Simulation summary

Formula, Symmetry, System, Method, Remark, Result
WMo₂SnS₈, Pm, "2D sheet, number of layers: 2", r2SCAN+D3(BJ), -, average distance from each atom to its closest neighbor 2.424 Å; out-of-plane distance between the outermost atoms 9.355 Å; average interlayer spacing 6.133 Å
Hf₂Mn₃Fe (101̄0) surface, P6₃/mmc, 8.3-Å-thick slab, r²SCAN, doubtful, average distance from each atom to its closest neighbor 2.617 Å; separation of the film's two opposite outermost atomic planes 7.385 Å; min. internuclear distance 2.492 Å
Ag₈Al (001) surface, I4/mmm, 4.1-Å-thick slab, r²SCAN, -, average distance from each atom to its closest neighbor 2.774 Å; separation of the film's two opposite outermost atomic planes 2.084 Å; min. internuclear distance 2.727 Å
Pd2AgZn6, P-62m, "(10-10) surface, 12.8 Å film", r²SCAN, -, average distance from each atom to its closest neighbor 2.599 Å; separation of the film's two opposite outermost atomic planes 11.19 Å; min. internuclear distance 2.535 Å
ordered In₀.₅Al₀.₅As₀.₅Sb₀.₅ (100) surface, Pmmn, 12.5-Å-thick slab, GGA-PBEsol, -, average distance from each atom to its closest neighbor 2.712 Å; separation of the film's two opposite outermost atomic planes 10.82 Å; min. internuclear distance 2.539 Å
ordered MgS₀.₈Se₀.₂ (100) surface, I4/mmm, 3.7-Å-thick slab, HSE, -, average distance from each atom to its closest neighbor 2.402 Å; separation of the film's two opposite outermost atomic planes 2.609 Å; min. internuclear distance 2.379 Å
Ba₂GaAsP (100) surface, Pmmn, 6.4-Å-thick slab, r²SCAN, -, average distance from each atom to its closest neighbor 2.713 Å; separation of the film's two opposite outermost atomic planes 4.712 Å; min. internuclear distance 2.248 Å
MgYAl, P63/mmc, "(10-10) surface, 8.7 Å film", r²SCAN, -, average distance from each atom to its closest neighbor 2.978 Å; separation of the film's two opposite outermost atomic planes 7.482 Å; min. internuclear distance 2.930 Å
La₃NPBi (010) surface, P2₁/m, 8.6-Å-thick slab, r²SCAN, -, average distance from each atom to its closest neighbor 2.567 Å; separation of the film's two opposite outermost atomic planes 6.457 Å; min. internuclear distance 2.147 Å
SrCuAs, P63/mmc, "(11-20) surface, 6.3 Å film", r²SCAN, -, average distance from each atom to its closest neighbor 2.589 Å; separation of the film's two opposite outermost atomic planes 4.403 Å; min. internuclear distance 2.326 Å
HfTi₂V₂N₅ (110) surface, I4/mmm, 8.5-Å-thick slab, r²SCAN, -, average distance from each atom to its closest neighbor 2.030 Å; separation of the film's two opposite outermost atomic planes 6.613 Å; min. internuclear distance 1.965 Å
Ag₂HgGeSe₃Te (010) surface, Cm, 8.4-Å-thick slab, r²SCAN, -, average distance from each atom to its closest neighbor 2.478 Å; separation of the film's two opposite outermost atomic planes 8.337 Å; min. internuclear distance 2.297 Å
TaRu, -, "(010) film, about 10 Å thick, with Ni for the outermost Ru", GGA-PBEsol, -, average distance from each atom to its closest neighbor 2.629 Å; out-of-plane distance between the outermost atoms 9.210 Å; substituent–host NN distance in the slab 2.558 Å
SrO2, Immm, "(010) surface, 10.9 Å film", HSE, -, average distance from each atom to its closest neighbor 1.811 Å; separation of the film's two opposite outermost atomic planes 10.05 Å; min. internuclear distance 1.469 Å
KNa2, P63/mmc, "(10-10) surface, 19.0 Å film", r²SCAN, -, average distance from each atom to its closest neighbor 3.915 Å; separation of the film's two opposite outermost atomic planes 17.17 Å; min. internuclear distance 3.667 Å
BaAuO₂ (101̄0) surface, R3̄m, 10.9-Å-thick slab, r²SCAN, -, average distance from each atom to its closest neighbor 2.071 Å; separation of the film's two opposite outermost atomic planes 9.939 Å; min. internuclear distance 1.839 Å
SrZn₂Al₅ (010) surface, Immm, 18.3-Å-thick slab, r²SCAN, -, average distance from each atom to its closest neighbor 2.636 Å; separation of the film's two opposite outermost atomic planes 17.24 Å; min. internuclear distance 2.503 Å
Cd₂SnS₂Se (112̄0) surface, P3m1, 4.0-Å-thick slab, r²SCAN, -, average distance from each atom to its closest neighbor 2.518 Å; separation of the film's two opposite outermost atomic planes 2.853 Å; min. internuclear distance 2.422 Å
SrMgAl₄ (101̄0) surface, P6/mmm, 8.0-Å-thick slab, r²SCAN, -, average distance from each atom to its closest neighbor 2.820 Å; separation of the film's two opposite outermost atomic planes 6.661 Å; min. internuclear distance 2.585 Å
Ta₂NbP₃ (101̄0) surface, R32, 6.6-Å-thick slab, r²SCAN, -, average distance from each atom to its closest neighbor 2.466 Å; separation of the film's two opposite outermost atomic planes 5.324 Å; min. internuclear distance 2.437 Å
Ni₂AgAl₃ (110) surface, P4/mmm, 4.1-Å-thick slab, r²SCAN, -, average distance from each atom to its closest neighbor 2.474 Å; separation of the film's two opposite outermost atomic planes 2.360 Å; min. internuclear distance 2.387 Å
Ba2HoTaO6, Fm-3m, "(110) surface, 11.9 Å film", GGA-PBEsol, -, average distance from each atom to its closest neighbor 2.142 Å; separation of the film's two opposite outermost atomic planes 11.24 Å; min. internuclear distance 1.852 Å
Y₅PdTe₄ (100) surface, I4/m, 9.5-Å-thick slab, r²SCAN, -, average distance from each atom to its closest neighbor 2.886 Å; separation of the film's two opposite outermost atomic planes 9.151 Å; min. internuclear distance 2.735 Å
Cs₂SCl₄Br₂ (101) surface, I4/mmm, 11.9-Å-thick slab, HSE, -, average distance from each atom to its closest neighbor 2.645 Å; separation of the film's two opposite outermost atomic planes 9.200 Å; min. internuclear distance 2.280 Å
BaPbCl4, P4/mmm, "(101) surface, 12.2 Å film", HSE, -, average distance from each atom to its closest neighbor 3.052 Å; separation of the film's two opposite outermost atomic planes 10.40 Å; min. internuclear distance 2.954 Å
Ca₂Pd₆Sb₃ (101̄0) surface, P6̄2m, 19.7-Å-thick slab, r²SCAN, -, average distance from each atom to its closest neighbor 2.666 Å; separation of the film's two opposite outermost atomic planes 18.77 Å; min. internuclear distance 2.513 Å
La₃PtTe₂ (100) surface, I4/mmm, 8.9-Å-thick slab, r²SCAN, -, average distance from each atom to its closest neighbor 2.987 Å; separation of the film's two opposite outermost atomic planes 7.516 Å; min. internuclear distance 2.727 Å
TiNb2Mo3, P4/mmm, "(110) surface, 4.5 Å film", r²SCAN, -, average distance from each atom to its closest neighbor 2.604 Å; separation of the film's two opposite outermost atomic planes 2.138 Å; min. internuclear distance 2.585 Å
RhCu (100) surface, I4₁/amd, 11.1-Å-thick slab, r²SCAN, -, average distance from each atom to its closest neighbor 2.554 Å; separation of the film's two opposite outermost atomic planes 9.264 Å; min. internuclear distance 2.539 Å
GaBAs₂ (112̄0) surface, P3m1, 14.6-Å-thick slab, HSE, -, average distance from each atom to its closest neighbor 2.159 Å; separation of the film's two opposite outermost atomic planes 13.76 Å; min. internuclear distance 2.025 Å
Fe₂Pt₂PdNi (010) surface, Cm, 5.7-Å-thick slab, GGA-PBEsol, -, average distance from each atom to its closest neighbor 2.560 Å; separation of the film's two opposite outermost atomic planes 3.857 Å; min. internuclear distance 2.493 Å
Ag₆Al (112̄0) surface, R3̄, 3.8-Å-thick slab, r²SCAN, -, average distance from each atom to its closest neighbor 2.743 Å; separation of the film's two opposite outermost atomic planes 2.966 Å; min. internuclear distance 2.731 Å